{"formula": "In3GaN4", "sg": "Pm", "xc": "revPBE", "volume [Å³ per atom]": 15.2}
{"formula": "GeGa2Te4", "sg": "R3m, No. 160", "case": "2D sheet, 1 layer thick", "xc": "r2SCAN", "density of states within about 0.2 eV of the Fermi level [states/eV per atom]": 0.209}
{"formula": "ordered Zr0.5Ti0.5O2 (001)", "sg": "P2_1, No. 4", "case": "5.1 Å slab", "xc": "PBEsol", "mean distance to the nearest neighbour [Å]": 1.935, "distance between the film's outermost nuclei [Å]": 4.364, "shortest distance between two atoms [Å]": 1.895}
{"formula": "RbBa2PCl2 (11-20)", "sg": "P-6m2, No. 187", "case": "8.9 Å slab", "xc": "PBE", "electron affinity [eV]": 1.84}